DFT results

| Crystal | Case | Functional | Hole mass (harmonic mean over directions) [m_e] | experiment |
|---|---|---|---|---|
| wurtzite gallium phosphide | +3% shear, axes [1-100] and [0001] | GLLB-SC | 0.294 | unstrained GaP (F-43m): hole mass = 0.67 m_e (300 K) |